Computed values

DFT (PBE) predicts that the lanthanum lead sulfide La₂PbS₄ [I-42d] (+1.5% uniaxial strain along [110]) has a volume of 25 Å³ per atom.